Within DFT (r2SCAN), La2Pd4Zn5 (space group Fmmm) is found to have a ΔHf of -0.65 eV per atom.
CdAg₂GeSe₄ (space group #82) was studied in r2SCAN+rVV10, where its ΔHf equals -0.35 eV per atom.